DFT-PBE predicts that HfRu2Y (#123) (ε_biax = -3.6% in the (001) plane, all other strains zero) has a mean distance to the nearest neighbour of 2.775 Å, a shortest distance from Y to its first shell of neighbours of 2.884 Å and a longest distance from Y to its first shell of neighbours of 3.361 Å.
DFT-PBEsol gives LiNbSe3 (P4mm) (remark: doubtful) a density of states within about 0.2 eV of the Fermi level of 0.127 states/eV per atom.
DFT-r2SCAN predicts that tetragonal perovskite O3SnSr has a formation energy of -2.54 eV/atom.
DFT-r2SCAN gives Sr2ZrTiO6 (P4/mcc) (remark: doubtful: it includes the strain energy of another functional's geometry) an energy relative to the I4/m order of 13.90 meV/atom.
DFT (LDA) predicts that O6PbRu2Sn (#123) has a volume of 11.7 Å³/atom.
DFT (LDA) gives ordered InTe0.5Se0.5 (#160) a formation energy of -0.39 eV/atom.
optB86b-vdW gives MgO4Sn2Zn (#129) (at a pressure of 3 GPa) a calculated smallest direct gap of 1.519 eV.
DFT-PBEsol predicts that S2SeTeZn4 (#156) (P3m1 configuration, 10% heteroatomic pairs) (remark: doubtful: the gap is so narrow that the bands may be crossed or inverted) has a calculated band gap of 0.07 eV.
PET-OMat-S (machine-learned potential) predicts that SbSn3 (#47) (remark: doubtful; without LO-TO splitting) has a highest zone-center phonon frequency of 122 cm-1.
GFN1-xTB (tight binding) predicts that ZrWSe4 (Pc) (remark: doubtful: it relaxed to a cell whose proportions differ from the given one's by over 8%) has a density of states within about 0.4 eV of the Fermi level of 0.866 states/eV per atom, a shear modulus (Hill average) of 30.02 GPa, a Young's modulus (Hill average) of 75.11 GPa, a Poisson's ratio (Hill average) of 0.251, a longitudinal speed of sound in a polycrystal of 3.433 km/s and a transverse speed of sound in a polycrystal of 1.979 km/s.
PET-OMat-S (machine-learned potential) gives GeNi2 (#194) (at a pressure of 10 GPa) a volume of 11.3 Å³/atom.
r²SCAN+rVV10 predicts that ordered PtS0.75Se1.25 (#156) (ε_biax = -2.4% in the (0001) plane) has a density of states within about 0.4 eV of the Fermi level of 0.164 states/eV per atom.
vdW-DF-cx predicts that Li2O2Ta (#164) ([010]–[100] shear strain: +4.5%) has an energy relative to the unstrained cell of 2.532 meV/atom and a shear stress of 2.522 GPa.
DFT-PBE gives CuAlSb4O12 (P2/m) a mean distance from the Cu site to its 6 nearest neighbours of 2.211 Å.
DFT-PBE predicts that C12LiZn (#191) (ε_biax = -0.8% in the (11-20) plane) has a calculated band gap of 0.00 eV.
rigid-ion Morse (force field) gives ordered Zr0.5Ti0.5O2 (#31) ([100]–[010] shear strain: +4.5%) an energy relative to the unstrained cell of 2.834 meV/atom and a shear stress of 1.048 GPa.
r²SCAN+D3(BJ) gives AsIn2Sb2Sc (#187) a formation energy of -0.34 eV/atom.
DFT-r2SCAN gives Hf2LaNaO6 (#123) (remark: doubtful) a mean electron effective mass of 1.19 m_e.
PBE+D3(BJ) predicts that Se4SnV (#164) (ε_[11-20] = +2%, uniaxial) has a lattice constant a of 3.647 Å, a lattice constant c of 23.22 Å, a density of 5.950 g/cm³, a mean distance to the nearest neighbour of 2.604 Å, a shortest distance from V to its first shell of neighbours of 2.528 Å and a longest distance from V to its first shell of neighbours of 2.560 Å.
PBEsol+SOC predicts that AlCdPtSc (#216) has a density of states within about 0.2 eV of the Fermi level of 0.464 states/eV per atom and a mean Fermi velocity of 4.766 10⁵ m/s.
DFT-PBEsol predicts that rock-salt LaN (Fm-3m) (+3% shear strain between [110] and [001]) has an energy relative to the unstrained cell of 3.557 meV/atom and a shear stress of 2.105 GPa.
DFT-PBE predicts that N2S2Y2Zr (#187) has a formation energy of -1.47 eV/atom.
r²SCAN+rVV10 gives a sheet of SnPt2S2Te3Se (+1.2% uniaxial strain along a shortest lattice vector) (remark: doubtful) an electron affinity of 4.20 eV.
DFT-r2SCAN gives Ag3Sb (#25) (ε_biax = +1% in the (100) plane) (remark: doubtful) a mean Fermi velocity of 8.434 10⁵ m/s and an energy relative to the unstrained cell of 1.157 meV/atom.